- barium diselenide (BaSe2) (I4/mmm): r2SCAN0+D4 calculated min. direct gap 2.848 eV